DFT results

| Formula | System | Functional | Remark | Result |
|---|---|---|---|---|
| the gas-phase oxidative addition Rh(hfac)(CO) + NH3 → RhH(hfac)(NH2)(CO) | hfac: hexafluoroacetylacetonate | transition-state theory with Eckart tunneling on ωB97M-V//ωB97X-D3(BJ) | this method missed its lab check on rates; may be far slower at low pressure; the pair may be trapped as a complex | log₁₀ of the second-order rate constant (cm³ molecule⁻¹ s⁻¹) in the infinite-pressure limit at 100 °C -14.6; log₁₀ of the second-order rate constant (cm³ molecule⁻¹ s⁻¹) in the infinite-pressure limit at 200 °C -14.5; log₁₀ of the second-order rate constant (cm³ molecule⁻¹ s⁻¹) in the infinite-pressure limit at 300 °C -14.4; log₁₀ of the second-order rate constant (cm³ molecule⁻¹ s⁻¹) in the infinite-pressure limit at 400 °C -14.3 |
| the gas-phase reaction H2O + cyclo[OSiH2OSiH2OSiH2OSiH2] → HOSiH2OSiH2OSiH2OSiH2OH | second reactant: a molecular model of a siloxane ring of four Si; surface modeled: silica | transition-state theory with Eckart tunneling on ωB97M-V//ωB97X-D3(BJ) | not checked against measurements | log₁₀ of the second-order rate constant (cm³ molecule⁻¹ s⁻¹) in the infinite-pressure limit at 100 °C -28.6; log₁₀ of the second-order rate constant (cm³ molecule⁻¹ s⁻¹) in the infinite-pressure limit at 200 °C -25.4; log₁₀ of the second-order rate constant (cm³ molecule⁻¹ s⁻¹) in the infinite-pressure limit at 300 °C -23.3; log₁₀ of the second-order rate constant (cm³ molecule⁻¹ s⁻¹) in the infinite-pressure limit at 400 °C -21.7 |
| protonolysis reaction HfF₄(g) + HCl(g) → HfClF₃(g) + HF(g) | - | transition-state theory with Eckart tunneling on ωB97M-V//ωB97X-D3(BJ) | this method missed its lab check on rates | log₁₀ of the second-order rate constant (cm³ molecule⁻¹ s⁻¹) in the infinite-pressure limit at 100 °C -14.5; log₁₀ of the second-order rate constant (cm³ molecule⁻¹ s⁻¹) in the infinite-pressure limit at 200 °C -14.1; log₁₀ of the second-order rate constant (cm³ molecule⁻¹ s⁻¹) in the infinite-pressure limit at 300 °C -13.8; log₁₀ of the second-order rate constant (cm³ molecule⁻¹ s⁻¹) in the infinite-pressure limit at 400 °C -13.6 |
| the gas-phase oxidative addition IrCl(CO)3 + NH3 → IrH(NH2)Cl(CO)3 | - | transition-state theory with Eckart tunneling on CCSD(T)//ωB97X-D3(BJ) | the same calculation in ωB97M-V missed its lab check on rates; may be far slower at low pressure; its basis overbinds saddles with such heavy atoms, so the barrier is probably too low | log₁₀ of the second-order rate constant (cm³ molecule⁻¹ s⁻¹) in the infinite-pressure limit at 100 °C -36.6; log₁₀ of the second-order rate constant (cm³ molecule⁻¹ s⁻¹) in the infinite-pressure limit at 200 °C -31.8; log₁₀ of the second-order rate constant (cm³ molecule⁻¹ s⁻¹) in the infinite-pressure limit at 300 °C -28.6; log₁₀ of the second-order rate constant (cm³ molecule⁻¹ s⁻¹) in the infinite-pressure limit at 400 °C -26.3 |
| gas-phase reaction HN(CH3)2 + SiCl(OSiH3)3 → HCl + Si(OSiH3)3(N(CH3)2) | second reactant: a molecular model of a chloride; surface modeled: silica | transition-state theory with Eckart tunneling on r²SCAN-D4//ωB97X-D3(BJ) | not checked against measurements; overstated, as the saddle lies below the reactants | log₁₀ of the second-order rate constant (cm³ molecule⁻¹ s⁻¹) in the infinite-pressure limit at 100 °C -18.6; log₁₀ of the second-order rate constant (cm³ molecule⁻¹ s⁻¹) in the infinite-pressure limit at 200 °C -18.2; log₁₀ of the second-order rate constant (cm³ molecule⁻¹ s⁻¹) in the infinite-pressure limit at 300 °C -17.9; log₁₀ of the second-order rate constant (cm³ molecule⁻¹ s⁻¹) in the infinite-pressure limit at 400 °C -17.6 |
| gas-phase reaction WCl5 + cyclo[NHSiH2NHSiH2] → W(NHSiH2NHSiH2Cl)Cl4 | second reactant: a molecular model of a silazane ring of two Si; surface modeled: silicon nitride | transition-state theory with Eckart tunneling on PW6B95-D3(BJ)//ωB97X-D3(BJ) | not checked against measurements; a structure keeps a stray imaginary mode; overstated, as the saddle lies below the reactants; strong spin-orbit coupling is left out | log₁₀ of the second-order rate constant (cm³ molecule⁻¹ s⁻¹) in the infinite-pressure limit at 100 °C -9.6; log₁₀ of the second-order rate constant (cm³ molecule⁻¹ s⁻¹) in the infinite-pressure limit at 200 °C -9.6; log₁₀ of the second-order rate constant (cm³ molecule⁻¹ s⁻¹) in the infinite-pressure limit at 300 °C -10.0; log₁₀ of the second-order rate constant (cm³ molecule⁻¹ s⁻¹) in the infinite-pressure limit at 400 °C -10.7 |
| formation of Rh(C₂H₅)ClI(CO) from RhCl(CO) and CH₃CH₂I by gas-phase oxidative addition | - | transition-state theory with Eckart tunneling on r²SCAN-D4//ωB97X-D3(BJ) | the same calculation in ωB97M-V missed its lab check on rates; needs a change of spin, so may be far slower; overstated, as the saddle lies below the reactants; may be far slower at low pressure; backside and radical paths weren't searched | singlet-channel log₁₀[k∞(100 °C)/(cm³ molecule⁻¹ s⁻¹)] -9.6; singlet-channel log₁₀[k∞(200 °C)/(cm³ molecule⁻¹ s⁻¹)] -9.6; singlet-channel log₁₀[k∞(300 °C)/(cm³ molecule⁻¹ s⁻¹)] -9.6; singlet-channel log₁₀[k∞(400 °C)/(cm³ molecule⁻¹ s⁻¹)] -9.8 |
| the gas-phase abstraction CuCl + SiCl3 → Cu + SiCl4 | - | transition-state theory with Eckart tunneling on PBE0-D3(BJ)//ωB97X-D3(BJ) | not checked against measurements; in ωB97M-V at 300 °C it's limited by collisions, so only an upper bound; overstated, as the saddle lies below the reactants | log₁₀ of the second-order rate constant (cm³ molecule⁻¹ s⁻¹) in the infinite-pressure limit at 100 °C -9.5; log₁₀ of the second-order rate constant (cm³ molecule⁻¹ s⁻¹) in the infinite-pressure limit at 200 °C -9.5; log₁₀ of the second-order rate constant (cm³ molecule⁻¹ s⁻¹) in the infinite-pressure limit at 300 °C -9.5; log₁₀ of the second-order rate constant (cm³ molecule⁻¹ s⁻¹) in the infinite-pressure limit at 400 °C -9.5 |
| the gas-phase reaction WCl5 + Si(OH)(NH2)3 → W(OSi(NH2)3)Cl4 + HCl | second reactant: a molecular model of a silanol on nitride; surface modeled: silicon nitride | transition-state theory with Eckart tunneling on ωB97M-V//ωB97X-D3(BJ) | not checked against measurements; overstated, as the saddle lies below the reactants; strong spin-orbit coupling is left out | log₁₀ of the second-order rate constant (cm³ molecule⁻¹ s⁻¹) in the infinite-pressure limit at 100 °C -11.8; log₁₀ of the second-order rate constant (cm³ molecule⁻¹ s⁻¹) in the infinite-pressure limit at 200 °C -12.5; log₁₀ of the second-order rate constant (cm³ molecule⁻¹ s⁻¹) in the infinite-pressure limit at 300 °C -13.0; log₁₀ of the second-order rate constant (cm³ molecule⁻¹ s⁻¹) in the infinite-pressure limit at 400 °C -13.3 |
| gas-phase protolysis Ni(CH2CHCH2)Cp + CH3OH → Ni(CH2CHCH2)(CH3O) + CpH | - | transition-state theory with Eckart tunneling on PBE0-D3(BJ)//ωB97X-D3(BJ) | the same calculation in ωB97M-V missed its lab check on rates | log₁₀ of the second-order rate constant (cm³ molecule⁻¹ s⁻¹) in the infinite-pressure limit at 100 °C -26.9; log₁₀ of the second-order rate constant (cm³ molecule⁻¹ s⁻¹) in the infinite-pressure limit at 200 °C -23.3; log₁₀ of the second-order rate constant (cm³ molecule⁻¹ s⁻¹) in the infinite-pressure limit at 300 °C -21.5; log₁₀ of the second-order rate constant (cm³ molecule⁻¹ s⁻¹) in the infinite-pressure limit at 400 °C -20.4 |
| gas-phase reaction MoH2Cp2 + Si(OH)(NH2)3 → MoH2(OSi(NH2)3)Cp + CpH | second reactant: a molecular model of a silanol on nitride; surface modeled: silicon nitride | transition-state theory with Eckart tunneling on PW6B95-D3(BJ)//ωB97X-D3(BJ) | not checked against measurements | log₁₀ of the second-order rate constant (cm³ molecule⁻¹ s⁻¹) in the infinite-pressure limit at 100 °C -38.8; log₁₀ of the second-order rate constant (cm³ molecule⁻¹ s⁻¹) in the infinite-pressure limit at 200 °C -34.1; log₁₀ of the second-order rate constant (cm³ molecule⁻¹ s⁻¹) in the infinite-pressure limit at 300 °C -31.1; log₁₀ of the second-order rate constant (cm³ molecule⁻¹ s⁻¹) in the infinite-pressure limit at 400 °C -28.9 |
| homogeneous gas reaction MoF₅ + CH₃ → MoF₄ + CH₃F (abstraction route) | - | transition-state theory with Eckart tunneling on ωB97M-V//ωB97X-D3(BJ) | not checked against measurements | log₁₀ of the second-order rate constant (cm³ molecule⁻¹ s⁻¹) in the infinite-pressure limit at 100 °C -17.9; log₁₀ of the second-order rate constant (cm³ molecule⁻¹ s⁻¹) in the infinite-pressure limit at 200 °C -16.8; log₁₀ of the second-order rate constant (cm³ molecule⁻¹ s⁻¹) in the infinite-pressure limit at 300 °C -16.0; log₁₀ of the second-order rate constant (cm³ molecule⁻¹ s⁻¹) in the infinite-pressure limit at 400 °C -15.4 |